Ru(0001) slab with an ordered (2×2) overlayer of O adatoms in threefold hcp positions (¼ monolayer), C atom (bonded to 3 H and B; C-B 1.64 Å) of intact adsorbed BMe3, θ = 0.99 nm⁻² by r2SCAN ΔSCF on r2SCAN+rVV10 geometries (remark: its lab check passed, but had no case like this) => core-level C 1s binding energy (from the Fermi level, calibrated to one measured line) 282.67 eV
OH-terminated m-HfO2(-111) (terminal OH: 2.3 nm⁻², bridging OH: 2.3 nm⁻²), C atom (bonded to 3 H and Ga; C-Ga 1.97 Å) of intact adsorbed GaMe3, θ = 0.76 nm⁻² by PBEsol ΔSCF on r2SCAN+rVV10 geometries (remark: its lab check passed, but had no case like this) => core-level C 1s binding energy (from the vacuum level of the adsorbate-free surface, calibrated to one measured line) 288.40 eV
0.5 ML O(3-fold hollow)/Mo(110)-(2×1), C atom (in C11H13Hf; bonded to 3 H and Hf) of reacted HfCp2Me2 (split into C11H13Hf (on O) and CH3 (on Mo)), θ = 0.89 nm⁻² by r2SCAN ΔSCF on r2SCAN+rVV10 geometries (remark: its lab check passed, but had no case like this; other products may be lower) => core-level C 1s binding energy (from the Fermi level, calibrated to one measured line) 282.72 eV
α-cristobalite SiO2(101) surface with 4.9 single silanol groups per nm², C atom (in C3H7Cl2Si; bonded to 2 H and 2 C) of the adsorbed product of the step O-H* + Si(nPr)Cl3 → O-Si(nPr)Cl2* + HCl, θ = 0.61 nm⁻² by PBEsol ΔSCF on r2SCAN+rVV10 geometries (remark: its lab check passed, but had no case like this; the product may have lower forms) => core-level C 1s binding energy (from the vacuum level of the adsorbate-free surface, calibrated to one measured line) 290.42 eV
bare α-Al2O3(0001), C atom (bonded to N and 3 C; C-N 1.50 Å, C-C 1.52 to 1.53 Å) of intact adsorbed W(NtBu)2(NMe2)2, coverage 0.73 per nm² by r2SCAN ΔSCF on r2SCAN+rVV10 geometries (remark: its lab check passed, but had no case like this) => core-level C 1s binding energy (from the vacuum level of the adsorbate-free surface, calibrated to one measured line) 291.29 eV
Ir(111)-(2×2) with 0.25 ML of O in fcc sites, C atom (bonded to 3 H and C; one of 3 alike) of intact adsorbed dicobalt hexacarbonyl tert-butylacetylene, θ = 0.98 nm⁻² by r2SCAN ΔSCF on r2SCAN+rVV10 geometries (remark: its lab check passed, but had no case like this; at best metastable, as a reacted form is lower) => core-level C 1s binding energy (from the Fermi level, calibrated to one measured line) 283.90 eV
clean RuAl(110), C atom (bonded to H and 2 C, and to Ru of the surface; one of 4 alike) of intact adsorbed HfCp(NMe2)3, θ = 1.00 nm⁻² by RPBE ΔSCF on r2SCAN+rVV10 geometries (remark: its lab check passed, but had no case like this; partly dissociated, with a bond stretched by over 18%; at best metastable, as a reacted form is lower) => core-level C 1s binding energy (from the Fermi level, calibrated to one measured line) 283.89 eV
clean Al(111), C atom (in C2H6N; bonded to 3 H and N; one of 2 alike) of the adsorbed product of the step SiMe3(NMe2) → SiMe3* + NMe2*, θ = 0.91 nm⁻² by r2SCAN ΔSCF on r2SCAN+rVV10 geometries (remark: its lab check passed, but had no case like this; the product may have lower forms) => core-level C 1s binding energy (from the Fermi level, calibrated to one measured line) 285.29 eV